| crystal | case | functional | remark | result |
|---|---|---|---|---|
| GaN(0001) with H background coverage around the reaction site | reaction OH* + H* → H2O(g) (recombinative desorption) at two neighbouring top atoms (Ga-OH and Ga-H), H on three top atoms in four, 1.05 nm² cell | r²SCAN+rVV10 | not checked against measurements | energy of reaction to the separated products 2.84 eV; ΔE_rxn (adsorbed products, before desorption) 1.60 eV; E_des of the gaseous product 1.24 eV |
| decomposition of adsorbed C2H5 to adsorbed CH3 and adsorbed CH2 on the Pt(111) surface | - | optB88-vdW//rev-vdW-DF2 | not checked against measurements | reaction energy with each species adsorbed separately 0.28 eV |
| reaction Ru(dmbd)* → Ru(CH3C(CH)C(CH2)CH3)* + H* on Ru(10-11) | dmbd: 2,3-dimethylbutadiene | RPBE//rev-vdW-DF2 | this method puts whole depositions too far uphill | reaction energy with each species adsorbed separately -0.28 eV |
| the reaction Rh(CH2CHCHCH2)* → Rh(CH2CHCHCH)* + H* on Rh(111) | - | r²SCAN+rVV10//rev-vdW-DF2 | this method puts whole depositions too far uphill; the slab's lower magnetic state isn't used | reaction energy with each species adsorbed separately -0.30 eV |
| the reaction CH3CC* → CH2CC* + H* on Si-terminated PtSi(011) (axes b < a < c) | - | RPBE//rev-vdW-DF2 | not checked against measurements | reaction energy with each species adsorbed separately -0.01 eV |
| dissociation of adsorbed SiClOC(CH3)(CHC(CH3)(O)) into adsorbed SiOC(CH3)(CHC(CH3)(O)) and an adsorbed Cl atom on the Si-terminated (111) surface of CoSi2 | - | optB88-vdW//rev-vdW-DF2 | not checked against measurements | reaction energy with each species adsorbed separately 0.57 eV |
| amorphous Si3N4 surface with 4.3 NH2 nm⁻² and 4.3 NH nm⁻² | reaction Ru(PhEt)(Et-chd) → Ru(PhEt)* + Et-chd (Ru(PhEt)(Et-chd) = (1-ethyl-1,4-cyclohexadiene)(ethylbenzene)ruthenium) at a full inhibitor layer of acetic acid (bound by AcOH + NH2* → C2H3O2* + NH3; 4.3 per nm²), less one molecule per cell,, 1.16 nm² cell | HSE06-D3(BJ)//r²SCAN+rVV10 | not checked against measurements; its edge-sharing tetrahedra may be unusually reactive; one patch of a glass that a learned potential made; the separated products may be too high; the slab has a lower form | reaction energy from the separated reactants to the separated products 1.82 eV |
| CNH* → CN* + H* on the Si-terminated TaSi2(10-12) surface | - | RPBE//rev-vdW-DF2 | not checked against measurements; the surface itself rearranges | reaction energy with each species adsorbed separately 0.32 eV |
| otherwise H-terminated Si(001)-(2×1) | reaction SiH2* → Si* + H2(g) (elimination from an adsorbed fragment; the group's H leaves with one of its own H atoms) bridging neighbouring atoms of two dimers in one row (Si and Si), 2.36 nm² cell | r²SCAN+rVV10 | not checked against measurements | energy of reaction to the separated products 1.30 eV; ΔE_rxn (adsorbed products, before desorption) 1.29 eV; E_des of the gaseous product 0.02 eV |
| surface reaction CH2CHC(O)CHCHCCH* + O* ⟶ CHCHC(O)CHCHCCH* + OH* on the Mo(110) slab | - | optB88-vdW//rev-vdW-DF2 | not checked against measurements | reaction energy with each species adsorbed separately 0.55 eV |
| loss of one O atom from adsorbed CH3CO to the Co(0001) surface, leaving CH3C* and O* | - | r²SCAN+rVV10//rev-vdW-DF2 | not checked against measurements | reaction energy with each species adsorbed separately -0.49 eV |
| the reaction SiHCl3* → SiCl3* + H* on Si-terminated tetragonal MoSi2(112) precovered with 16.9 F per nm² | 1.24 nm² cell | rev-vdW-DF2 | not checked against measurements; the surface itself rearranges; the layer rearranges into a higher form than its reference, and a lower one may exist; may include a further rebuilding of the surface | reaction energy with each species adsorbed separately 1.16 eV |
| reaction of Al(N(CH3)2)2* with RuF5* to form Al(N(CH3)2)2F* and RuF4* on Al-terminated RuAl(100) | - | RPBE//rev-vdW-DF2 | this method puts whole depositions too far uphill | reaction energy with each species adsorbed separately -2.53 eV |
| reaction Ir(acac)(CO)2* + O* → Ir(CH3C(O)CC(CH3)O)(CO)2* + OH* on Ir(211) | acac: acetylacetonate | r²SCAN+rVV10//rev-vdW-DF2 | this method puts whole depositions too far uphill | reaction energy with each species adsorbed separately -0.16 eV |
| AlF3/α-AlF3(01-12) with one AlF3 unit added | ligand transfer F* + BCl3 → Cl* + BFCl2, which hands Cl to the added Al atom (originally bonded to 5 F; already with 2 Cl in place of as many F), 1.92 nm² cell | HSE06-D3(BJ)//r²SCAN+rVV10 | not checked against measurements; other bonds change too | reaction energy before product desorption, relative to the separated reactants 0.02 eV |
| the reaction W(cyclo[CCHCHCHCHCH])(C6H6)* → W(C6H6)* + cyclo[CCHCHCHCHCH]* on Si-terminated tetragonal WSi2(112) | - | rev-vdW-DF2 | this method puts whole depositions too far uphill | reaction energy with each species adsorbed separately -1.75 eV |
| the reaction CH3C(O)O* + O* → CH2C(O)O* + OH* on Cu(111) | - | rev-vdW-DF2 | not checked against measurements | reaction energy with each species adsorbed separately 0.61 eV |
| bare W(110) | reaction HfI4 → HfI3* + I* at a full inhibitor layer of butanal (bound by butanal → C4H7O* + ½ H2; 4.0 per nm²), 1.48 nm² cell | rev-vdW-DF2//r²SCAN+rVV10 | not checked against measurements; the inhibitors move aside, over an unknown barrier | energy of the adsorbed products relative to the separated reactants 0.49 eV |
| amorphous SiO2 film surface with an areal OH density of 4.1/nm² | reaction O-H* + Ru(EtCp)2 → O-Ru(EtCp)* + EtCpH (Ru(EtCp)2 = bis(ethylcyclopentadienyl)ruthenium) at a full inhibitor layer of CF3COOH (bound by CF3COOH + OH* → C2O2F3* + H2O; 3.4 per nm²), 1.45 nm² cell | HSE06-D3(BJ)//r²SCAN+rVV10 | not checked against measurements; one patch of a glass that a learned potential made; the slab has a lower form | energy of the adsorbed products relative to the separated reactants 2.19 eV |
| MoNBr3_ads + H_ads → MoNBr2_ads + HBr_ads on Mo2N(001) (β phase, Mo/N-terminated) | - | rev-vdW-DF2 | this method puts whole depositions too far uphill | reaction energy with each species adsorbed separately 2.15 eV |
| a-SiCN:H with 39 at.% H (modeled as Si36N22C28H54) | reaction Si-C + CH3OH → Si-OCH3 + H-C of one molecule with one Si-C bond, at one 1.9 Å bond picked as typical, with the attacked Si bonded to 1 N and 3 C, and the leaving C to 1 H and 3 Si at angles of 104°, 110° and 121° to the bond | r²SCAN on r²SCAN+rVV10 geometries | the same calculation in r2SCAN+rVV10 missed its lab check on reaction energies; the glass is a bond-switching model | reaction energy relative to the gas-phase molecule and the pristine glass (negative = exothermic) 2.00 eV |
| Ta(NH3)F5* → Ta(NH3)F4* + F* on the N-terminated ε-TaN(10-11) surface | - | r²SCAN+rVV10//rev-vdW-DF2 | this method puts whole depositions too far uphill | reaction energy with each species adsorbed separately -1.00 eV |
| CH3OH* dissociation to CH2OH* + H* on the CoAl(110) surface exposing both Al and Co | - | r²SCAN+rVV10//rev-vdW-DF2 | not checked against measurements; the slab's lower magnetic state isn't used | reaction energy with each species adsorbed separately -0.69 eV |
| Si(001) surface with a 2×1 surface unit cell and Cl termination | reaction SiH4(g) + Cl* → H* + SiH3Cl(g) (exchange with a surface group; the two bonds swap partners) at a surface Ge atom next to Ge, 2.36 nm² cell | HSE06-D3(BJ)//r²SCAN+rVV10 | not checked against measurements; other bonds change too | reaction energy from separated reactants to separated products -0.21 eV; reaction energy ΔE, separated reactants → adsorbed products (before desorption) -0.20 eV |
| amorphous phase of Si4O5N2 | reaction Si-N + NH3 → Si-NH2 + H-N of one molecule with one Si-N bond, mean over 3 typical bonds | r²SCAN on r²SCAN+rVV10 geometries | the same calculation in r2SCAN+rVV10 missed its lab check on reaction energies; a learned potential made the glass; at some sites the attacked bond doesn't fully break | reaction energy relative to the gas-phase molecule and the pristine glass (negative = exothermic) 2.04 eV |
| the reaction TiCp(NH)Cl* → TiCpCl* + NH* on N/Ti-terminated TiN(100) | - | RPBE//rev-vdW-DF2 | this method puts whole depositions too far uphill | reaction energy with each species adsorbed separately 1.64 eV |
| CH3N(CH2)CH3* → N(CH3)2* + CH2* on Al-terminated θ-CuAl2(001) | - | RPBE//rev-vdW-DF2 | not checked against measurements | reaction energy with each species adsorbed separately -0.82 eV |
| amorphous hydrogenated silicon nitride (SiN:H) with 20 atomic percent hydrogen (simulation cell Si44N62H26) | reaction Si-N + CH3OH → Si-OCH3 + H-N of one molecule with one Si-N bond, at one 1.79 Å bond picked for a low transition state, with the attacked Si bonded to 1 H and 3 N, and the leaving N to 1 H and 2 Si at angles of 119° and 126° to the bond | rev-vdW-DF2 on r²SCAN+rVV10 geometries | the same calculation in r2SCAN+rVV10 missed its lab check on reaction energies; the glass is a bond-switching model; includes a lasting rearrangement of the glass | reaction energy relative to the gas-phase molecule and the pristine glass (negative = exothermic) -0.56 eV |
| decomposition of adsorbed Al(CH3CH(CH3)O)Cl2 to adsorbed AlCl2 and CH3CH(CH3)O on aluminum-terminated Al3Ti(110) | - | RPBE//rev-vdW-DF2 | this method puts whole depositions too far uphill | reaction energy with each species adsorbed separately 0.39 eV |
| the reaction CH3CHC(O)CHCHCHCH* + O* → CH2CHC(O)CHCHCHCH* + OH* on Ni(111) | - | optB88-vdW//rev-vdW-DF2 | not checked against measurements; close to its periodic image, so may depend on the cell's size | reaction energy with each species adsorbed separately 0.01 eV |
| C2H2* → CHC* + H* on Si-precovered Ni/Si-terminated NiSi(111) (13.0 Si/nm²) | 1.16 nm² cell | optB88-vdW//rev-vdW-DF2 | not checked against measurements | reaction energy with each species adsorbed separately 0.51 eV |
| amorphous HfO2 film surface with an areal OH density of 6.7/nm² | reaction Ru(tmm)(CO)3 → Ru(tmm)(CO)2* + CO (Ru(tmm)(CO)3 = tricarbonyl(trimethylenemethane)ruthenium) at a full inhibitor layer of (dimethylamino)trimethylsilane (bound by SiMe3(NMe2) + H* → SiC3H9* + C2H7N; 2.5 per nm²), 1.19 nm² cell | ωB97M-V//r²SCAN+rVV10 | not checked against measurements; one patch of a glass that a learned potential made | energy of the adsorbed products relative to the separated reactants 1.26 eV |